compound; case; theory; result
second intermediate of Si–Si bond scission in Si(SiH3)(OH)2–SiH3 (Si cluster model) by aqueous F⁻; "no further explicit waters, etchant at 1 mol/L, associative path; at this point: with the bond broken and a new group on the center"; ωB97M-V/SMD//B3LYP-D4; "IAO atomic charge at the Si centre 1.59 e; intrinsic atomic orbital (IAO) charge of the departing silicon -0.26 e; bond order (Wiberg) of the new Si–F linkage 0.59"
the third transition state in the aqueous cleavage of the Si-Si bond of Si(SiH3)(OH)2-SiH3 (a cluster model of silicon) by HF; "6 further explicit waters, etchant at 1 mol/L, associative path; at this point: H transfer"; ωB97M-V/SMD//B3LYP-D4; "IAO atomic charge at the Si centre 1.56 e; intrinsic atomic orbital (IAO) charge of the departing silicon -0.11 e"
fourth intermediate in the aqueous cleavage of the Si-Ge bond of Si(OH)F2-GeH3 (a cluster model of SiGe) by HF2⁻; "3 further explicit waters, etchant at 1 mol/L, associative path; at this point: with the bond broken and a new group on the center"; ωB97M-V/SMD//B3LYP-D4; "IAO atomic charge at the Si centre 2.05 e; intrinsic atomic orbital (IAO) charge of the departing germanium -0.31 e"
third transition state (TS3) in the aqueous cleavage of the Si-Si bond of SiH(SiH3)2-SiH3, a cluster model of silicon, by OH⁻; "1 further explicit water, etchant at 1 mol/L, associative path; at this point: H transfer"; ωB97M-V/SMD//B3LYP-D4; "IAO atomic charge at the Si centre 0.69 e; intrinsic atomic orbital (IAO) charge of the departing silicon -0.03 e"
TS3 for Si–Ge bond cleavage in SiH2(GeH3)-GeH3 (SiGe cluster model) by aqueous OH⁻; "6 further explicit waters, etchant at 1 mol/L, associative path; at this point: H transfer"; ωB97M-V/SMD//B3LYP-D4; "IAO atomic charge at the Si centre 0.89 e; intrinsic atomic orbital (IAO) charge of the departing germanium -0.07 e"
third transition state in the aqueous cleavage of the Si-Si bond of SiHF2-SiH3 (a cluster model of silicon) by F⁻ with NH4⁺; "3 further explicit waters, etchant at 1 mol/L, its parts already together, associative path; at this point: 2 H transfers"; ωB97M-V/SMD//B3LYP-D4; "IAO atomic charge at the Si centre 1.78 e; intrinsic atomic orbital (IAO) charge of the departing silicon -0.18 e"
fourth transition state in the aqueous cleavage of the Si-Si bond of SiH2(NH2)-SiH3 (a cluster model of silicon-rich nitride) by HF; "3 further explicit waters, etchant at 1 mol/L, associative path; at this point: 2 H transfers"; ωB97M-V/SMD//B3LYP-D4; "IAO atomic charge at the Si centre 1.37 e; intrinsic atomic orbital (IAO) charge of the departing silicon -0.17 e"